Calculated properties

Crystal, Symmetry, System, Method, Remark, Theoretical band-gap energy [eV]
NpAl3, "Pm-3m, cubic", +4.5% [110] uniaxial strain, DFT-r2SCAN, not the ground state, 0.00
NiCo6In, "P4/mmm, tetragonal", -, DFT-r2SCAN, -, 0.00